First-principles data

Formula  Symmetry  Case  measured  Method  Remark  Result
rutile CrO2  P42/mnm  -2.4% equibiaxial strain in (110)  unstrained CrO2 (P42/mnm): saturation moment per atom = 0.677 μB (0 K)  DFT-PBE  -  magnetic moment per atom 0.7 Bohr magnetons per atom
BiMn2SbO6  R3  -  -  DFT-PBEsol  -  lattice parameter a 5.519 Å; cell parameter along the c axis 13.72 Å; mass density 7.387 g/cc; mean distance to the closest neighbouring atom 2.017 Å; shortest O–neighbor distance in the first coordination shell 1.942 Å; longest O–neighbour distance in the first coordination sphere 2.143 Å
Mg2Cd3ZnTe6  C222  uniaxially strained by +1% along [100]  -  HSE06@PBE  -  calculated lowest direct bandgap 1.966 eV
Pt2GeSi  Pmn21  +3% biaxial strain in the (001) plane  -  DFT-PBEsol  -  DOS near EF (about ±0.2 eV) 0.268 states/eV per atom
TiCoAgAl  P4mm  -3.6% equibiaxial strain in (001)  -  EAM (force field)  doubtful: it relaxed to a cell whose proportions differ from the given one's by over 8%; without LO-TO splitting  highest Γ-point phonon frequency 281 cm-1
NaCrSe2  R-3m  +1% equibiaxial strain in (0001)  unstrained NaCrSe2 (R-3m): ordered moment = 2.3 μB (for Cr, neutron diffraction)  PW91  -  maximum local spin moment 3.308 μB; elastic strain energy 1.456 meV per atom; average in-plane stress (tensile positive) 1.071 GPa
Pb3HfTi2O9  Cmmm  -  -  MACE-MPA-0 (machine-learned potential)  -  lowest optical-branch frequency at the BZ center (negative for an imaginary mode) -179.8 cm-1
Sr2TiSnO6  Amm2  -  -  DFT (r2SCAN)  doubtful  effective mass of electrons 1.41 m_0
Na2VGe3O9  P63/m  -  -  DFT (r2SCAN)  -  magnetic moment per atom 0.0 Bohr magnetons per atom
AlGaSe2Te  R3m  -  -  r2SCAN+D3(BJ)-ATM  -  cell volume per atom 24 A^3/atom
Nb4Ta2C3  C2/m  -  -  DFT-PBE  -  DOS near EF (about ±0.2 eV) 0.335 states/eV per atom
LiPrTl2  R-3m  -1.2% equibiaxial strain in (10-10)  -  DFT-PBE  -  DOS near EF (about ±0.4 eV) 1.627 states/eV per atom; maximum local spin moment 2.142 μB; elastic strain energy 22.80 meV per atom; average in-plane stress (tensile positive) -0.634 GPa